First-principles data

| compound | system | theory | remark | initial-state O 1s binding-energy shift (relative to its element's mean in the defect-free film) [eV] | initial-state O 1s binding-energy shift (relative to the same atom without the defect) [eV] |
|---|---|---|---|---|---|
| amorphous mixed oxide of indium, gallium and zinc in the atomic proportions 1:1:2 | O atom (bonded to 1 In, 1 Ga and 2 Zn; 3.13 Å from the defect) at an O vacancy (charge 0; the missing O was bonded to 1 Ga and 2 Zn; nearest metals Ga at 1.5 Å, Zn at 1.6 Å, Zn at 2.0 Å, Zn at 3.5 Å and Zn at 3.6 Å) | r2SCAN meta-GGA | not checked against measurements; a learned potential made the glass; with the core hole its sign may differ | -0.14 | -0.09 |
| non-crystalline In-Zn oxide of metal composition In:Zn = 1:5 | O atom (bonded to 1 In and 3 Zn; 2.83 Å from the defect) at interstitial H (charge +1; as a hydroxyl; nearest metals Zn at 2.4 Å, Zn at 2.4 Å, Zn at 2.4 Å, Zn at 2.5 Å and Zn at 2.5 Å) | r2SCAN meta-GGA | not checked against measurements; a learned potential made the glass; without the cell's charged background, about 0.2 eV higher per unit of positive charge; with the core hole its sign may differ | 0.44 | -0.19 |